DFT results

Crystal, Symmetry, Case, Method, Remark, Result
MoHOCl2 adsorbed on the Mo (110) facet, -, -, rev-vdW-DF2, "a pose with a barely broken bond is lower; some starts fell apart, so it may be short-lived", "nearest-neighbour distance from adsorbate Mo to surface Mo 2.33 Å; shortest Cl-Mo distance (adsorbate Cl, surface Mo) 2.55 Å; shortest H-Mo distance (adsorbate H, surface Mo) 1.98 Å; shortest O-Mo distance (adsorbate O, surface Mo) 2.12 Å; max. Mo-Cl bond length (adsorbate) 2.76 Å; length of the Mo–H bond in the adsorbed state 1.93 Å"
non-crystalline In–Ga–Zn oxide with [In]:[Ga]:[Zn] = 1:2:1, -, "O atom (bonded to 1 In, 1 Ga and 2 Zn; 3.37 Å from the defect) at an O vacancy (charge 0; the missing O was bonded to 2 Ga and 1 Zn; nearest metals Ga at 1.5 Å, Ga at 1.6 Å, Zn at 2.1 Å, Zn at 3.4 Å and Ga at 3.5 Å)", LAK on r2SCAN geometries, "such values missed their lab check; a learned potential made the glass; the sign means little, as η is near 1", C_Q(¹⁷O) -1.98 MHz
β-TiCl3, P63/mcm, -, rev-vdW-DF2, has imaginary modes; open d shells are described poorly without a U; only collinear orders in a small cell were searched, net moment m per formula unit 0.17 Bohr magnetons; maximum on-site magnetic moment 0.14 Bohr magnetons
wurtzite gallium nitride, -, "F(N)-V(Ga) associate, net spin 1 μB at charge +2 and 2 μB at charge +1", HSE06, "the spin is unsure; may be a broken-symmetry spin state; other motions may carry the capture; such barriers missed their lab check, and real ones can be far lower", "Marcus electron-capture barrier, q = +2 2.20 eV"
H-covered Si0.5Ge0.5(100)-(2×1) in which both atoms of every dimer carry one H each, -, "Mo(CO)6 adsorbed, 1.22 nm² cell", optB88-vdW//r2SCAN+rVV10, not checked against measurements; one random arrangement of the alloy, E_ads of the molecule (negative = bound) -0.54 eV
interstitial oxygen in a monoclinic HfO2(010) stack between W(110) electrodes, -, "1.7 Å from the electrode's outer plane at interface 1, 9.4×10¹³ per cm²", r2SCAN, one site in one model, "number of electrons transferred from the defect to the electrode (Bader) -0.96; shortest bond length of the O atom, to Hf 2.08 Å; Bader effective charge of the O atom (negative = electrons gained) -1.33 e"
the reaction SiH2N(CH3)2* → SiHN(CH3)2* + H* on Co/Si-terminated CoSi(100), -, -, optB88-vdW//rev-vdW-DF2, the same calculation in rev-vdW-DF2 missed its lab check, transition-state energy relative to the adsorbed reactant 0.39 eV
beta-silicon nitride, "P63/m, No. 176", "Al(Si)-V(N) associate, charge 0, on the N site with 3 Si at 1.73 Å", r2SCAN, the vacancy's electrons may be shared out unevenly, average Bader charge of 3 N atoms 2.2 Å from the defect center -2.32 e; Bader charge of one Si atom 2.2 Å from the defect center 2.24 e; Bader charge of one Si atom 2.3 Å from the defect center 2.29 e; Bader charge of one N atom 2.7 Å from the defect center -2.29 e; average Bader charge of 2 N atoms 3.0 Å from the defect center -2.31 e; average Bader charge of 2 Si atoms 3.1 Å from the defect center 3.09 e
an extra Al atom in amorphous Ir45Ta55, -, "relaxed from the largest voids, mean over sites", RPBE on r2SCAN geometries, the same calculation in r2SCAN missed its lab check; a learned potential made the glass; single hops understate the barrier to diffusion, "migration barrier of the lowest-energy single hop, relative to its starting site 1.39 eV"
"Cl(ads) on IrAl(110), Al/Ir-terminated", -, -, r2SCAN+rVV10//rev-vdW-DF2, the same calculation in rev-vdW-DF2 missed its lab check, "E_ad (negative = bound) -3.38 eV; formation energy (reference species: HCl(g), H2(g)) -1.11 eV"
Ge in place of one Si atom 1.9 Å below the Si-terminated PtSi(011) surface, -, axes b < a < c, RPBE on rescaled rev-vdW-DF2 geometries, the same calculation in rev-vdW-DF2 missed its lab check on pure metals, substitution energy of Ge for Si relative to bulk Ge and bulk Si 0.53 eV; energy of segregation from the corresponding site 5.1 Å deep to this site (negative if favorable) 0.03 eV
splitting of the silicon model compound SiH2(OH)-Si(SiH3)3 at the Si-Si bond by the F⁻ anion in water, -, "3 further explicit waters, etchant at 1 mol/L, associative path", r2SCAN-D4/SMD//B3LYP-D4, this method missed its lab check, "G_rel of the product complex (25 °C, reference: infinitely separated reactants) -50.3 kJ/mol"